amorphous phase of In-Ga-Zn-O with 10:1:1 cation stoichiometry, O atom (bonded to 3 In; 3.94 Å from the defect) at interstitial H (charge +1; as a hydroxyl; nearest metals Zn at 2.2 Å, In at 2.5 Å, In at 2.6 Å, In at 2.7 Å and In at 2.9 Å)
functional: r2SCAN meta-GGA
remark: not checked against measurements; a learned potential made the glass; without the cell's charged background, about 0.2 eV higher per unit of positive charge; with the core hole its sign may differ
initial-state oxygen 1s core-electron binding energy minus its mean value in the film without defects: -0.59 eV
initial-state ΔBE(O 1s) vs. the same atom without the defect: 0.15 eV

splitting of a free PH2(CF3) molecule into neutral PH(CF3) and H fragments
functional: PBE0-D3(BJ)//ωB97X-D3(BJ)
remark: not checked against measurements
BDE at 0 K: 3.37 eV

SiH2Cl adsorbed on Si-terminated tetragonal MoSi2(112) precovered with 4.0 N(CH3)2 per nm², supercell area of 1.24 nm²
functional: rev-vdW-DF2
adsorbate net charge from Bader charge analysis: -0.18 e
ΔΦ (after minus before adsorption): 0.38 eV
upper end of the adsorbate's harmonic vibrational spectrum: 2162 1/cm

an O vacancy near the interface of amorphous HfO2 on amorphous InGaZnO4, 1.5 Å into the amorphous HfO2 from interface 2, total charge +1, reaction: H in the O vacancy → the vacancy + H on a nearby anion
functional: HSE06 + transition-state theory with a kT/h prefactor
remark: one path at one site in one model; not checked against measurements
log10(k_f/s⁻¹) with zero-point energy correction at 125 °C: 0.2
log10(k_f/s⁻¹) with zero-point energy correction at 400 °C: 5.6
common logarithm of the zero-point-corrected back-reaction rate in s⁻¹ at 125 °C: 3.6
common logarithm of the zero-point-corrected back-reaction rate in s⁻¹ at 400 °C: 7.6

an adlayer of N(CH3)2 on Co/Si-terminated CoSi(100), 1.17 nm² cell
functional: optB88-vdW//rev-vdW-DF2
remark: not checked against measurements
coverage-dependent average formation energy per adsorbate, θ = 6.0 nm⁻², relative to CH4, NH3 and H2 in the gas phase: 1.55 eV

metal-to-metal interface of fcc Ir(001) with an interfacial O dose of 15.2 × 10¹⁴ at/cm², stack given from the bottom upwards, close-packed rows aligned
functional: r2SCAN meta-GGA
remark: this method missed its lab check; an idealized interface; the parted faces rebuild; a lower structure may exist
W_sep at the weakest cut: 1.72 J m-2

gas-phase reaction GeCl3(OCH2CF3) → GeCl3 + OCH2CF3
functional: PBE0-D3(BJ)
remark: not checked against measurements
bond dissociation energy at 298 K (as an enthalpy): 331.6 kJ/mol
ΔS_rxn at 298 K and 1 bar: 193 J/(mol K)

tetragonal-phase (P4mm) BaTiO3(001) with NiO2-terminated LaNiO3(001) top and bottom contacts shorted together, 17 cation planes thick, ending in BaO, cubic perovskite LaNiO3 strained to fit the film, abrupt single-domain model, at the interface that the polarization points toward
functional: r2SCAN+rVV10
remark: not checked against measurements
film–electrode spacing, measured from the outermost cations to the first electrode plane: 1.93 Å
buckling of the first electrode layer: 0.15 Å
Bader charge summed over the near half of the electrode, per interface area: -1.97 e/nm²
Bader atomic charge averaged over the film's outermost O atoms: -1.19 e
max. height of film O above the film's terminating cation layer: -0.10 Å